First-principles data

Cu2Al (Cmcm)
functional: r2SCAN
electron-phonon coupling constant λ: 0.271
electrons' mean free path at 300 K: 19.20 nm